First-principles data

At the PBE level, a (112̄0)-oriented surface of rhombohedral Sn₂GeSi (space group R3m, #160) (4.3 Å thick hydrogen-passivated film) shows an E_surf with the bulk solid and H₂ molecules as reference states of 0.325 J/m².
According to SevenNet-l3i5 (machine-learned potential), a (0 0 1)-oriented surface of tetragonal ZrTiO₄ (space group I4₁/a, #88) (10.4-Å-thick slab) has a surface energy σ of 0.74 J/m².
At the PBEsol level, I substituting for Se in pyrite-type ZnSe2 (space group Pa-3) (1 in 16) shows a lattice constant a of 6.286 Å, an average bond length at the dopant site (4 nearest neighbors) of 2.792 Å and a relative variation of the volume per atom of 2.568 %.
According to PBEsol, a (112̄0)-oriented surface of rhombohedral Fe₂TeSe (space group R3̄m, #166) (5.5-Å-thick slab) (remark: doubtful) has a work function of 4.48 eV.
According to PBEsol, a (1 0 0)-oriented surface of tetragonal RhNiAs (space group P4/nmm, #129) (8.9-Å-thick slab) has an avg. NN distance r_NN of 2.351 Å, a slab thickness between the outermost nuclei of 7.196 Å and a shortest interatomic contact of 2.320 Å.
According to r²SCAN, a neutral Sb-site vacancy (VSb) (next to 6 Au and 3 Cu) in orthorhombic AuCuSb (space group Pmm2, #25) (24-atom supercell) has an electronic density of states near the Fermi level (within about 0.4 eV) of 0.304 states/eV per atom.
According to PBE, a Sr atom occupying a Ca lattice site (SrCa) in hR6-CaSi₂ (1 out of 8) has a ΔE_sub of 0.15 eV.
At the HSE06 level, HfZrTi2O8 (space group Cm) shows a calculated largest E_g near the Fermi energy of 4.355 eV and a calculated gap between the highest occupied and lowest unoccupied levels of 4.355 eV.